Q: What does DD-RSH-CAM give for triclinic C14H14I2N2OZn (P-1, #2)?
A: The calculated electronic band gap is 4.4 eV.

Task: estimate the HSE06 result for tetragonal Ba3GeSe4 (P4/mmm, #123) (fixed Ba3GeS4 cell).
Answer: calculated electronic band gap 1.7 eV

In the lab, unstrained As2S2Se (amorphous) shows an optical gap of 1.79 eV (298 K, glass; edge at 15% transmission, 0.178 cm thick (absorption about 8 cm-1), optical transmission).
Task: estimate the HSE06+D3(BJ) result for As2S2Se (R3m) (on the lattice of Sb2S2Se).
Answer: calculated electronic band gap 0.6 eV

Task: estimate the PBE0 result for orthorhombic ScAgHfSe4 (Imma, #74).
Answer: calculated electronic band gap 1.8 eV

Q: What does LDA give for Y3As2 (R-3m)?
A: The calculated electronic band gap is 0.0 eV.

Task: estimate the HSE06 result for orthorhombic platinum monoboride (Cmcm, #63) (fixed NiB cell).
Answer: calculated electronic band gap 0.0 eV

Task: estimate the DD-PBE0 result for rhombohedral PAt3 (R-3, #148) (biaxial ε_∥ = +0.75%, (0001) plane).
Answer: calculated electronic band gap 1.7 eV

Task: estimate the BEEF-vdW result for HfTiGe2O8 (Imm2).
Answer: calculated electronic band gap 1.5 eV

Q: What does evGW0@PBEsol give for C2N2Te3 (Pnma) (at 0.5 GPa)?
A: The calculated electronic band gap is 2.9 eV.

Q: What does HSE06 give for Cd6SSeTe4 (Cm)?
A: The calculated electronic band gap is 1.6 eV.

Q: What does HSE06 give for monoclinic Cu2ZnGeSTe3 (Cm, #8) (biaxial ε_∥ = +2.4%, (001) plane) (remark: doubtful)?
A: The calculated electronic band gap is 0.4 eV.

Q: What does rev-vdW-DF2 give for tetragonal SNF (P-421c, #114) (at 3 GPa)?
A: The calculated electronic band gap is 3.1 eV.

Task: estimate the SCAN result for cubic NbCu2Al (Fm-3m, #225).
Answer: calculated electronic band gap 0.0 eV

Task: estimate the HSE06 result for monoclinic CsHSb2MoO9 (P21/c, #14) (remark: doubtful: the cell isn't fully relaxed).
Answer: calculated electronic band gap 4.1 eV

Q: What does sX-LDA give for Er3GaO (Pm-3m)?
A: The calculated electronic band gap is 0.0 eV.

Task: estimate the GW (G0W0 from HSE06) result for wolframite-type scandium tantalate (+2.4% strain along [010], no Poisson relaxation).
Answer: calculated electronic band gap 6.4 eV

Q: What does r2SCAN+rVV10 give for orthorhombic CoC4N2H4Cl2 (Cmmm, #65)?
A: The calculated electronic band gap is 0.7 eV.

Q: What does HSE06 give for triclinic Y4In3GaO12 (P-1, #2)?
A: The calculated electronic band gap is 4.4 eV.

Q: What does HSE06+D3(BJ) give for trigonal Hf2SnS5Te (P3m1, #156)?
A: The calculated electronic band gap is 0.0 eV.

Q: What does r²SCAN give for L21 TiCo2Al (+2% [001] uniaxial strain)?
A: The calculated electronic band gap is 0.0 eV.

Task: estimate the PBEsol result for trigonal PbSi5Ge6 (P3m1, #156) (at 1 GPa).
Answer: calculated electronic band gap 0.0 eV

Task: estimate the HSE06 result for tetragonal PuRh2Si2 (I4/mmm, #139) (remark: not the ground state).
Answer: calculated electronic band gap 0.0 eV

Q: What does r²SCAN give for Ca2Zr2S3O3 (Fmm2)?
A: The calculated electronic band gap is 1.8 eV.

Task: estimate the HSE12+SOC result for rhombohedral Zn2SbTi3O8 (R-3m, #166) (biaxial ε_∥ = +1%, (10-10) plane).
Answer: calculated electronic band gap 0.0 eV